Computed values

* cubic Mo₂CaO₄ (Fd3̄m), (311) surface plane, O (out of 3 O) termination above Mo, from the bulk band edges: HSE06 hybrid DFT electron affinity 1.4 eV
* CaP4 (P21/c), (001) surface, ending in Ca over P, from the bulk band edges: HSE06 hybrid DFT electron affinity 3.1 eV